DFT results

| Compound | Symmetry | Case | Theory | Remark | Result |
|---|---|---|---|---|---|
| SiH<sub>3</sub>SiHSiH<sub>3</sub>* on iPr-amd-precovered Si-terminated CoSi<sub>2</sub>(111) (1.3 iPr-amd per nm²) | - | 1.49 nm² cell, iPr-amd: N,N'-diisopropylacetamidinate | RPBE//rev-vdW-DF2 | the same calculation in rev-vdW-DF2 missed its lab check on clean surfaces; an adsorbed state may be short-lived | formation energy referenced to gas-phase SiH<sub>4</sub> and H<sub>2</sub> 1.13 eV |
| Si | - | defect pair of substitutional In and substitutional Te (InSi–TeSi), most favourable atomic arrangement for each defect charge | HSE06 | a charge isn't stable at this strain | (+1/0) transition level above the valence band maximum under -2% biaxial (001) in-plane strain, for the lowest-energy orientation 0.899 eV; (+1/0) transition level above the valence band maximum under +2% biaxial (001) in-plane strain, for the lowest-energy orientation 0.858 eV |
| α-quartz SiO2 | P3221 | Hf on Si's site next to interstitial Cu, charge +1, atom: Cu with 4 O at 2.05 to 2.14 Å, part of the defect | r²SCAN ΔSCF | such values missed their lab check, which had only other elements | Cu 2p BE shift referenced to the Cu_i defect with charge +1 -0.31 eV; initial-state component of the Cu 2p XPS chemical shift, referenced to the copper interstitial in the +1 charge state -0.23 eV; final-state screening term in ΔE<sub>B</sub>(Cu 2p) relative to Cu_i(q = +1) -0.08 eV |
| gas-phase addition MoO2(acac)2 + BCl3 → MoO(BCl2O)(acac)2Cl | - | acac: acetylacetonate | transition-state theory with Eckart tunneling on ωB97M-V//ωB97X-D3(BJ) | not checked against measurements; overstated, as the saddle lies below the reactants; may be far slower at low pressure | decadic logarithm of the reaction rate constant in cm³ per molecule per second at 100 °C in the high-pressure limit -15.4; decadic logarithm of the reaction rate constant in cm³ per molecule per second at 200 °C in the high-pressure limit -15.6; decadic logarithm of the reaction rate constant in cm³ per molecule per second at 300 °C in the high-pressure limit -15.7; decadic logarithm of the reaction rate constant in cm³ per molecule per second at 400 °C in the high-pressure limit -15.7 |
| a-InGaZnO (In:Ga:Zn = 3:1:2) | - | O atom (neighbours Zn at 2.04 Å (which has 4 O), In at 2.07 Å (6 O), In at 2.24 Å (5 O), In at 2.29 Å (5 O); 2.71 Å from the defect) at an O vacancy (charge 0; the missing O was bonded to 3 In; nearest metals In at 1.3 Å, In at 1.9 Å, In at 2.6 Å, In at 3.6 Å and Zn at 3.8 Å) | r²SCAN with a full core hole | such values missed their lab check; a learned potential made the glass | O K-edge XANES onset shift (same atom, with defect minus without) -0.68 eV; change in oxygen K-edge X-ray absorption centroid energy from that of the same atom without the defect 0.01 eV |
| the reaction W(C2H5)Cl5* + H* → WCl5* + C2H6* on W(110) | - | - | optB88-vdW//rev-vdW-DF2 | this method puts whole depositions too far uphill | reaction energy with each species adsorbed separately -2.72 eV |
| Al2O3 on As-terminated GaAs(001) | - | As dangling bond (backed by two Ga and one Al) (charge -1; 0.7 Å into the GaAs from the interface; nearest its centre are As at 0.0 Å, Ga at 2.4 Å and Ga at 2.4 Å) in a stack | PBEsol on HSE06 geometries | atoms' shifts narrowly missed their lab check; one small model of the interface | defect-induced initial-state ΔE<sub>B</sub>(O 1s) for one atom at a distance of 3.6 Å from the defect center -0.26 eV; defect-induced initial-state ΔE<sub>B</sub>(Al 2p) for one atom at a distance of 3.7 Å from the defect center -0.16 eV; defect-induced ΔE<sub>B</sub>(O 1s) (initial state, one atom 3.8 Å from the defect center, lower of 2 distinct values there) -0.36 eV; initial-state O 1s core-level shift (CLS) in binding energy due to the defect for a single atom at 3.8 Å from its centre (higher in value of 2 inequivalent sites there) -0.27 eV; defect-induced ΔE<sub>B</sub>(As 3d) (initial state, one atom 4.0 Å from the defect center, lower of 2 distinct values there) -0.26 eV; initial-state As 3d core-level shift (CLS) in binding energy due to the defect for a single atom at 4.0 Å from its centre (higher in value of 2 inequivalent sites there) -0.16 eV |
| adsorbate-free (100) surface of Si<sub>0.5</sub>Ge<sub>0.5</sub> with p(2×2)-ordered tilted dimers | - | O atom (in O3Ru; bonded to Ru, and to Si and Ge of the surface; one of 2 alike) of reacted RuO4 (split into ORu (on Ge and Si), 2 × O (on Ge and Si) and O (on Si)), surface concentration Γ = 0.82 nm⁻² | r²SCAN on r²SCAN+rVV10 geometries | one random arrangement of the alloy; other products may be lower | O Bader charge (ground state) -1.42 e; net Bader charge of the core-ionized oxygen atom, core-hole charge included -0.90 e; increase in the adsorbate's Bader electron population with the core hole (an overestimate of the charge transfer) 0.57; CLS_max − CLS_min for O 1s over like atoms (initial state) 0.28 eV |
| ordered Hf<sub>0.5</sub>Zr<sub>0.5</sub>O<sub>2</sub> | Pc | defect pair of substitutional F on the O site and substitutional La on the Zr site (FO–LaZr), polar orthorhombic phase, Hf and Zr in alternate (001) planes, charge -1, spin 1/2, on the O site with 1 Hf and 2 Zr at a mean 2.11 Å, about C1 symmetry, nucleus: Hf with 7 O at 2.04 to 2.25 Å, 3.48 Å from the atom with the most spin | HSE06 | hardly checked against measurements for such a metal; this charge is never the stable one; the isotropic part lacks core polarization | isotropic component of the ¹⁷⁷Hf hyperfine tensor 10.8 MHz; dipolar ¹⁷⁷Hf hyperfine coupling constant T (A∥ = a<sub>iso</sub> + 2T) -0.35 MHz |
| amorphous indium-zinc oxide (1:5 In:Zn) | - | Zn atom (bonded to 4 O; 3.66 Å from the defect) at an O vacancy (charge 0; the missing O was bonded to 1 In and 3 Zn; nearest metals Zn at 1.6 Å, Zn at 2.1 Å, Zn at 2.3 Å, In at 2.6 Å and Zn at 3.3 Å) | HSE06 on r²SCAN geometries | such values missed their lab check; a learned potential made the glass | ⁶⁷Zn quadrupole coupling C_Q (eQV_zz/h) 17.0 MHz |
| N vacancy near the interface of pseudomorphic Al<sub>0.25</sub>Ga<sub>0.75</sub>N on GaN(0001) | - | 1.0 Å into the Al0.25Ga0.75N from interface 1, the Ga face, (0001), of GaN against Al0.25Ga0.75N | HISS | one site in one model; shallow levels aren't counted | equilibrium trap charge state with the Fermi level at E<sub>v</sub> of GaN 3 e; q (E<sub>F</sub> at GaN CBM) -1 e |
| the reaction cyclo[CH(SiH2)CHCHCHCH]* → cyclo[CH(SiH)CHCHCHCH]* + H* on Si/Ti-terminated Ti5Si3(0001) | - | - | harmonic transition-state theory on RPBE//rev-vdW-DF2 | the program warned about an electronic state; the barrier may be too low, as DFT didn't follow the whole path | log10 of the forward rate constant in s⁻¹ at 200 °C 7.1; log10 of the forward rate constant in s⁻¹ at 300 °C 8.2; log10 of the forward rate constant in s⁻¹ at 400 °C 9.1; log10 of the reverse rate coefficient in s⁻¹ per surface site at 300 °C, for unit coverages of the reacting species 6.4 |